Calculated properties

Task: estimate the r2SCAN+rVV10 result for BaMgAs$_{2}$ [Fmm2, no. 42].
Answer: absorption of a small sphere in water (400 to 700 nm) 7.8 μm²/μm³ and absorption of a small sphere in water (700 to 1350 nm) 3.7 μm²/μm³

Q: What does r2SCAN meta-GGA give for Ag$_{4}$Al$_{3}$ [Cm, no. 8]?
A: The absorption of a small sphere in water (400 to 700 nm) is 12 μm²/μm³ and the absorption of a small sphere in water (700 to 1350 nm) is 2.4 μm²/μm³.

Task: estimate the r2SCAN meta-GGA result for Rh2HfGa [P4/mmm].
Answer: absorption of a small sphere in water (400 to 700 nm) 11 μm²/μm³ and absorption of a small sphere in water (700 to 1350 nm) 5.7 μm²/μm³

Task: estimate the r2SCAN meta-GGA result for YMgInSn [Pmmm, no. 47].
Answer: absorption of a small sphere in water (400 to 700 nm) 16 μm²/μm³ and absorption of a small sphere in water (700 to 1350 nm) 4.9 μm²/μm³

Task: estimate the r2SCAN meta-GGA result for CaIrZn3 [Cmcm].
Answer: absorption of a small sphere in water (400 to 700 nm) 20 μm²/μm³ and absorption of a small sphere in water (700 to 1350 nm) 6.6 μm²/μm³

Task: estimate the r2SCAN meta-GGA result for BaPd$_{2}$Si [P6$_{3}$/mmc, no. 194].
Answer: absorption of a small sphere in water (400 to 700 nm) 33 μm²/μm³ and absorption of a small sphere in water (700 to 1350 nm) 4.2 μm²/μm³

Q: What does r2SCAN meta-GGA give for Au$_{4}$Zn$_{2}$In [Cmcm, no. 63]?
A: The absorption of a small sphere in water (400 to 700 nm) is 13 μm²/μm³ and the absorption of a small sphere in water (700 to 1350 nm) is 2.5 μm²/μm³.

Task: estimate the r2SCAN meta-GGA result for Cu$_{2}$GaAl$_{2}$ [Pmmn, no. 59].
Answer: absorption of a small sphere in water (400 to 700 nm) 8.3 μm²/μm³ and absorption of a small sphere in water (700 to 1350 nm) 4.4 μm²/μm³